Simulation summary

According to CCSD(T)//ωB97X-D3(BJ), the WI2 + I channel of gas-phase WI3 dissociation (remark: not checked against measurements) has a dissociation energy at 0 K of 3.00 eV.
According to CCSD(T)//ωB97X-D3(BJ), the gas-phase dissociation NC4H8 → C4H7N (SMILES C1=NCCC1) + H (parent molecule: the neutral radical of the pyrrolidino ligand) (remark: not checked against measurements) has a dissociation energy at 0 K of 1.22 eV.
According to B2GP-PLYP-D3(BJ)//ωB97X-D3(BJ), the CoO + Cl channel of gas-phase CoOCl dissociation (remark: not checked against measurements; spin-contaminated) has a dissociation energy at 0 K of 4.71 eV.
At the ωB97M-V//ωB97X-D3(BJ) level, the gas-phase dissociation MoCp(allyl)(CO) → MoCp(allyl) + CO (remark: not checked against measurements; far from the other functionals; a ground state's spin is unsure) shows a dissociation energy at 0 K of 1.70 eV.
At the r²SCAN-D4//ωB97X-D3(BJ) level, the gas-phase dissociation Ru(C2Me2)(CO)4 → Ru(C2Me2)(CO)3 + CO (C2Me2: 2-butyne) (remark: not checked against measurements) shows a dissociation energy at 0 K of 0.95 eV.
According to r²SCAN-D4//ωB97X-D3(BJ), the RhCl2 + Cl channel of gas-phase RhCl3 dissociation (remark: not checked against measurements; a ground state's spin is unsure) has a dissociation energy at 0 K of 2.32 eV.
At the PBE0-D3(BJ)//ωB97X-D3(BJ) level, the gas-phase dissociation NiCl2(NMe3) → NiCl2 + NMe3 (remark: not checked against measurements) shows a dissociation energy at 0 K of 1.36 eV.
At the B2GP-PLYP-D3(BJ)//ωB97X-D3(BJ) level, the gas-phase dissociation SnF4(SMe2) → SnF3(SMe2) + F (remark: not checked against measurements) shows a dissociation energy at 0 K of 4.65 eV.
At the CCSD(T)//ωB97X-D3(BJ) level, cleavage of the Re(OH)–OH bond in gas-phase Re(OH)2 (remark: not checked against measurements; a ground state's spin is unsure) shows a dissociation energy at 0 K of 4.49 eV.
According to PBE0-D3(BJ)//ωB97X-D3(BJ), the gas-phase dissociation Se(iPr) → Se + iPr (remark: not checked against measurements) has a dissociation energy at 0 K of 2.54 eV.
According to r²SCAN-D4//ωB97X-D3(BJ), the TaClI + Cl channel of gas-phase TaCl2I dissociation (remark: not checked against measurements; a ground state's spin is unsure) has a dissociation energy at 0 K of 4.88 eV.
According to PBE0-D3(BJ)//ωB97X-D3(BJ), the gas-phase dissociation GeH3(iPr) → GeH3 + iPr (remark: not checked against measurements) has a dissociation energy at 0 K of 2.89 eV.